Computed values

r2SCAN+SOC run on orthorhombic Ag3Ca2F7 [Cmc21] finished: spin splitting ΔEVB = 9 meV, α (VB spin splitting) = 0.06 eV Å, conduction band spin-splitting energy = 0.00 meV
r2SCAN+SOC run on Sr3Al2O5Cl2 [P212121] finished: spin splitting ΔEVB = 0.00 meV, conduction band spin-splitting energy = 0.00 meV
r2SCAN+SOC run on orthorhombic OF2 [Pnma] finished: spin splitting ΔEVB = 0.00 meV, α (VB spin splitting) = 0.00 eV Å, conduction band spin-splitting energy = 0.00 meV, conduction-band spin-splitting coefficient α = 0.00 eV Å
r2SCAN+SOC run on Ba2TiOF6 [Cc] finished: spin splitting ΔEVB = 1 meV, conduction band spin-splitting energy = 0.00 meV
r2SCAN+SOC run on rhombohedral BiYCa2O6 [R3] finished: spin splitting ΔEVB = 4 meV, conduction band spin-splitting energy = 0.00 meV
r2SCAN+SOC run on trigonal RbCs2As2Cl9 [P-3m1] finished: spin splitting ΔEVB = 0.00 meV, α (VB spin splitting) = 0.00 eV Å, conduction band spin-splitting energy = 0.00 meV, conduction-band spin-splitting coefficient α = 0.00 eV Å
r2SCAN+SOC run on HgAsBr [P21/m] finished: spin splitting ΔEVB = 0.00 meV, α (VB spin splitting) = 0.00 eV Å, conduction band spin-splitting energy = 0.00 meV, conduction-band spin-splitting coefficient α = 0.00 eV Å
r2SCAN+SOC run on orthorhombic SnPbMg2Cs4 [Amm2] finished: spin splitting ΔEVB = 21 meV, conduction band spin-splitting energy = 0.00 meV, conduction-band spin-splitting coefficient α = 0.11 eV Å
r2SCAN+SOC run on triclinic C8H13CdCl2N5O4 [P-1] finished: spin splitting ΔEVB = 0.00 meV, α (VB spin splitting) = 0.00 eV Å, conduction band spin-splitting energy = 0.00 meV, conduction-band spin-splitting coefficient α = 0.00 eV Å
r2SCAN+SOC run on triclinic C4H10CaN8O6 [P-1] finished: spin splitting ΔEVB = 0.00 meV, α (VB spin splitting) = 0.00 eV Å, conduction band spin-splitting energy = 0.00 meV, conduction-band spin-splitting coefficient α = 0.00 eV Å
r2SCAN+SOC run on CsNi2Se3 [P-3m1] finished: spin splitting ΔEVB = 0.00 meV, α (VB spin splitting) = 0.00 eV Å, conduction band spin-splitting energy = 0.00 meV, conduction-band spin-splitting coefficient α = 0.00 eV Å
r2SCAN+SOC run on triclinic C24H24N2O2 [P-1] finished: spin splitting ΔEVB = 0.00 meV, α (VB spin splitting) = 0.00 eV Å, conduction band spin-splitting energy = 0.00 meV, conduction-band spin-splitting coefficient α = 0.00 eV Å
r2SCAN+SOC run on tetragonal CuLi2SbS4 [I-42m] finished: spin splitting ΔEVB = 0.00 meV, conduction band spin-splitting energy = 0.00 meV
r2SCAN+SOC run on monoclinic PaRb5Se5 [C2/m] finished: spin splitting ΔEVB = 0.00 meV, α (VB spin splitting) = 0.00 eV Å, conduction band spin-splitting energy = 0.00 meV, conduction-band spin-splitting coefficient α = 0.00 eV Å
r2SCAN+SOC run on PON [P1] finished: spin splitting ΔEVB = 0.00 meV, conduction band spin-splitting energy = 0.00 meV
r2SCAN+SOC run on orthorhombic Zn(NH3)CO3 [Pna21] finished: spin splitting ΔEVB = 0.00 meV, conduction band spin-splitting energy = 0.00 meV